Simulation summary

Crystal, System, Method, Remark, Result
"unsupported 6-cation-layer slab model of the (11-20) surface of α-Al2O3 (corundum, R-3c)", "Miller indices referred to a 4.8 × 4.8 × 13.0 Å cell, clean surface", r2SCAN+rVV10, not checked against measurements, "effective coordination number in cation layer 1 (counted from the surface, mean of both faces) 4.5; effective coordination number in cation layer 2 (counted from the surface, mean of both faces) 5.8; effective coordination number in cation layer 3 (counted from the surface, mean of both faces) 5.8"
a shorted capacitor of tetragonal (P4mm) BaTiO3 (001) between Pt(001) electrodes, "9 cation planes thick, ending in TiO2, fcc Pt strained to fit the film, abrupt single-domain model, polarity named as it started, planes counted from the interface that the polarization points away from", r2SCAN+rVV10, not checked against measurements; the film lost most of its polarization as it relaxed, density of states at the Fermi level in cation plane 1 0.16 per eV per cation; density of states at the Fermi level in cation plane 2 0.010 per eV per cation; density of states at the Fermi level in cation plane 3 0.052 per eV per cation; density of states at the Fermi level in cation plane 4 0.00069 per eV per cation; density of states at the Fermi level in cation plane 5 0.040 per eV per cation; density of states at the Fermi level in cation plane 6 0.00074 per eV per cation
one tungsten atom on an unsupported 1T-phase HfSe2 monolayer with one selenium vacancy on the upper side, -, HSE06+rVV10 on r2SCAN+rVV10 geometries, the same calculation in r2SCAN+rVV10 missed its lab check, "binding energy (at its deepest site, against the free atom, positive if bound) 4.59 eV; energy relative to an adatom on the pristine sheet (at its deepest site) -0.54 eV"
exchange reaction WOF4(g) + BH3(g) → WH(O)F3(g) + BH2F(g), -, ωB97X-D3(BJ), -, W-F distance (reacting bond in the first reactant) 1.85 Å; W-F Mayer bond order (reacting bond in the first reactant) 1.02; Hirshfeld charge on the W in the first reactant 1.01 e; B-H distance (reacting bond in the second reactant) 1.20 Å; B-H Mayer bond order (reacting bond in the second reactant) 0.98; Hirshfeld charge on the B in the second reactant 0.18 e